{"compound": "Au2Zr", "space_group": "I4/mmm, no. 139", "system": "(100) surface, slab thickness = 7.1 Å", "method": "DFT-r2SCAN", "work function [eV]": 4.07}
{"compound": "Cu2PdSc2", "space_group": "P4/mbm, no. 127", "system": "(101) surface, slab thickness = 12.3 Å", "method": "HSEsol", "work function [eV]": 3.22}
{"compound": "Ca5LaN4", "space_group": "C2/m, no. 12", "system": "(010) surface, slab thickness = 5.4 Å", "method": "r²SCAN+SOC", "work function [eV]": 2.30}
{"compound": "AuHfN", "system": "film, in (010) orientation,, approximately 10 Å thick, indexed in the ordered unit cell, with Hg on the outermost Au sites", "method": "rVV10", "work function [eV]": 4.13}
{"compound": "Sc2Ag3", "space_group": "I4/mmm", "system": "(110) surface, 7.4 Å film", "method": "DFT-r2SCAN", "work function [eV]": 3.90}
{"compound": "Au2CuSn3", "space_group": "Cmcm", "system": "(010) surface, 11.2 Å film", "method": "r²SCAN+SOC", "remark": "doubtful", "work function [eV]": 4.41}
{"compound": "AlLuSi", "space_group": "Cmcm, no. 63", "system": "(100) surface, slab thickness = 7.9 Å", "method": "DFT-HSE06", "work function [eV]": 3.76}
{"compound": "CoFe6", "space_group": "I4/mmm, no. 139", "system": "(101) surface, slab thickness = 8.3 Å", "method": "BEEF-vdW", "work function [eV]": 4.16}
{"compound": "Co5Ta4", "system": "film, in (100) orientation,, ≈12-Å-thick layer, film plane {110} in the underlying cubic frame, outermost Co exchanged for Rh", "method": "DFT-HSE06", "work function [eV]": 4.23}
{"compound": "Au4InSrZn", "space_group": "I-4m2, no. 119", "system": "(100) surface, slab thickness = 7.1 Å", "method": "DFT (LDA)", "work function [eV]": 4.52}
{"compound": "As5Cu6Sr2", "space_group": "I4/mmm, no. 139", "system": "(101) surface, slab thickness = 12.4 Å", "method": "r²SCAN+rVV10+SOC", "remark": "doubtful: the cells may differ in a second way, such as a distortion that only some of them made, so their differences needn't come from the stated change", "work function [eV]": 4.26}
{"compound": "L21 CuRh2Sn", "system": "(110) surface, slab thickness = 4.3 Å", "method": "DFT-r2SCAN", "work function [eV]": 4.79}
{"compound": "Hf2RuSi2", "space_group": "P4/mbm, no. 127", "system": "(100) surface, slab thickness = 15.6 Å", "method": "DFT-PBEsol", "work function [eV]": 4.17}
{"compound": "CoCr2Te4", "space_group": "C2/m", "system": "(110) surface, 11.2 Å film", "method": "r²SCAN+rVV10", "work function [eV]": 5.02}
{"compound": "HfZr2", "space_group": "P6/mmm, no. 191", "system": "(10-10) surface, slab thickness = 8.6 Å", "method": "MGGAC", "work function [eV]": 3.23}
{"compound": "Au7Cu2", "space_group": "P-62m, no. 189", "system": "(10-10) surface, slab thickness = 6.7 Å", "method": "BEEF-vdW", "remark": "doubtful", "work function [eV]": 5.29}